- Ta₃Mn [P4/mmm, No. 123], (110) slab, t_film = 8.8 Å: GGA-PBEsol work function φ 4.6 eV
- LaSc2Ga4 [Immm], (010) surface, 8.3 Å film: GGA-PBEsol work function φ 3.6 eV